Simulation summary

## Hf3Pd4Bi4 [I-42m]
DFT-r2SCAN results
modulus of rigidity: 38.6 GPa
elastic modulus (E): 103 GPa
ν: 0.33
calculated density: 11.3 g cm⁻³
incompressibility K: 103 GPa
Ranganathan–Ostoja-Starzewski anisotropy index: 0.23

## C13H16AgBrN2 [P-1]
r2SCAN+rVV10 results
modulus of rigidity: 4.3 GPa
elastic modulus (E): 11.4 GPa
ν: 0.31
calculated density: 1.93 g cm⁻³
incompressibility K: 9.0 GPa
Ranganathan–Ostoja-Starzewski anisotropy index: 3.3

## C12H11N3O5 [P2_1]
r2SCAN+rVV10 results
modulus of rigidity: 5.7 GPa
elastic modulus (E): 15.1 GPa
ν: 0.34
calculated density: 1.60 g cm⁻³
incompressibility K: 13.9 GPa
Ranganathan–Ostoja-Starzewski anisotropy index: 9.1

## Ca5Co2N6 [C2/c]
DFT-r2SCAN results
modulus of rigidity: 49.4 GPa
elastic modulus (E): 127 GPa
ν: 0.28
calculated density: 3.58 g cm⁻³
incompressibility K: 96.2 GPa
Ranganathan–Ostoja-Starzewski anisotropy index: 0.43

## TbCoSi [P4/nmm]
DFT-r2SCAN results
modulus of rigidity: 57.6 GPa
elastic modulus (E): 144 GPa
ν: 0.25
calculated density: 7.74 g cm⁻³
incompressibility K: 93.8 GPa
Ranganathan–Ostoja-Starzewski anisotropy index: 0.88

## GeN4H10F6 [P2_1/c]
r2SCAN+rVV10 results
modulus of rigidity: 17.0 GPa
elastic modulus (E): 42.8 GPa
ν: 0.26
calculated density: 2.59 g cm⁻³
incompressibility K: 28.5 GPa
Ranganathan–Ostoja-Starzewski anisotropy index: 0.62
observed: GeN4H10F6 (monoclinic): density = 2.406 g/cm³ (298 K, specific gravity relative to water at 25 C)

## LaCu2Zn [R-3m]
DFT-r2SCAN results
modulus of rigidity: 29.6 GPa
elastic modulus (E): 78.6 GPa
ν: 0.33
calculated density: 7.13 g cm⁻³
incompressibility K: 74.8 GPa
Ranganathan–Ostoja-Starzewski anisotropy index: 0.40

## Mg2PdAg [P4/mmm]
DFT-r2SCAN results
modulus of rigidity: 31.7 GPa
elastic modulus (E): 84.6 GPa
ν: 0.34
calculated density: 6.49 g cm⁻³
incompressibility K: 86.2 GPa
Ranganathan–Ostoja-Starzewski anisotropy index: 3.1